1. TiNb2MoC4 in P3m1, no. 156: DFT-r2SCAN modulus of rigidity 201 GPa, Young modulus 495 GPa
2. NdZn2Al2 in I4/mmm, no. 139: DFT-r2SCAN mass density 5.76 g/cm³, decomposition energy ΔEd (compound minus competing phases) -49 meV atom⁻¹, Fermi-level density of states 0.27 per eV per atom